DFT results

| Formula | Space group | System | Theory | Result |
|---|---|---|---|---|
| marcasite-type nickel diantimonide | - | (010) surface, 12.7 Å thick film | DFT (PBE) | mean distance to the nearest neighbour 2.528 Å; distance between the film's outermost nuclei 11.40 Å; shortest distance between two atoms 2.488 Å |
| ordered InP0.5Sb0.5 | P3m1, no. 156 | (11-20) surface, 4.4 Å thick film | DFT (r2SCAN) | mean distance to the nearest neighbour 2.567 Å; distance between the film's outermost nuclei 3.172 Å; shortest distance between two atoms 2.490 Å |
| AuPd | P4/nmm, no. 129 | (100) surface, 8.6 Å thick film | DFT (PBE) | mean distance to the nearest neighbour 2.760 Å; distance between the film's outermost nuclei 7.114 Å; shortest distance between two atoms 2.714 Å |
| PtSeTe | P3m1, no. 156 | 2D slab, 1 monolayer | PBE+D3(BJ) | mean distance to the nearest neighbour 2.608 Å; height between the outermost atoms 12.76 Å; lattice constant a 3.907 Å |
| rock-salt ZnO | Fm-3m | (001) surface, 6.5 Å film | DFT (PBE) | mean distance to the nearest neighbour 2.145 Å; distance between the film's outermost nuclei 4.344 Å; shortest distance between two atoms 2.126 Å |
| zinc-blende cadmium monoxide | - | (110) surface, 14.2 Å thick film | DFT (LDA) | mean distance to the nearest neighbour 2.137 Å; distance between the film's outermost nuclei 12.48 Å; shortest distance between two atoms 2.059 Å |
| Al2CuIr | - | (110) slab, ≈8 Å thick, Al → Ti substitution at the outermost Al sites | DFT (PBEsol) | mean distance to the nearest neighbour 2.528 Å; height between the outermost atoms 6.688 Å; distance from a replaced site to the nearest atom of the rest of the film 2.552 Å |
| TiPtSi | Pnma | (010) surface, 3.8 Å film | DFT (PBEsol) | mean distance to the nearest neighbour 2.494 Å; distance between the film's outermost nuclei 2.441 Å; shortest distance between two atoms 2.465 Å |
| ordered Ge0.5Si0.5CrTe3 | R3, no. 146 | 2D slab, 1 monolayer | PBE+D3(BJ) | mean distance to the nearest neighbour 2.556 Å; height between the outermost atoms 3.455 Å; lattice constant a 6.771 Å |
| MnCu5 | P2/m | (001) surface, 12.7 Å film | DFT (PBE) | mean distance to the nearest neighbour 2.570 Å; distance between the film's outermost nuclei 10.60 Å; shortest distance between two atoms 2.559 Å |
| Ni5Pt | Cmmm, no. 65 | (100) surface, 7.2 Å thick film | DFT (PBE) | mean distance to the nearest neighbour 2.455 Å; distance between the film's outermost nuclei 5.460 Å; shortest distance between two atoms 2.416 Å |
| ordered BiOBr0.5Cl0.5 | Imma, no. 74 | 2D slab, 1 monolayer | r²SCAN+D3(BJ) | mean distance to the nearest neighbour 2.584 Å; height between the outermost atoms 5.778 Å; lattice constant a 5.482 Å; lattice constant b 5.482 Å |
| ordered SrHf0.5Zr0.5O3 | I4/m, no. 87 | (100) surface, 5.8 Å thick film | DFT (PBE) | mean distance to the nearest neighbour 2.098 Å; distance between the film's outermost nuclei 4.805 Å; shortest distance between two atoms 1.928 Å |
| CHf2N | P-3m1, no. 164 | (10-10) surface, 5.5 Å thick film | DFT (PBEsol) | mean distance to the nearest neighbour 2.186 Å; distance between the film's outermost nuclei 4.103 Å; shortest distance between two atoms 2.162 Å |
| WC-type NbN | P-6m2 | (11-20) surface, 10.3 Å film | DFT (PBEsol) | mean distance to the nearest neighbour 2.152 Å; distance between the film's outermost nuclei 8.613 Å; shortest distance between two atoms 2.045 Å |
| HgY | Pm-3m, no. 221 | (110) surface, 10.4 Å thick film | DFT (r2SCAN) | mean distance to the nearest neighbour 3.172 Å; distance between the film's outermost nuclei 7.840 Å; shortest distance between two atoms 3.168 Å |